We ran r2SCAN+rVV10 on a C atom (in C2H5S; bonded to 2 H, C and S) of reacted EtSH (split into C3H8S (with CH3 from the slab, with no bond to the surface) and H (on O)) on SiO2(101) (α-cristobalite, 4.9 OCH3 nm⁻²) (θ = 0.61 nm⁻²) (remark: other products may be lower) and found that its bond length C-H is 1.09 Å, its bond length C-C is 1.52 Å, its bond length C-S is 1.82 Å and its height above the adsorbate-free surface's top heavy atom is 1.0 Å.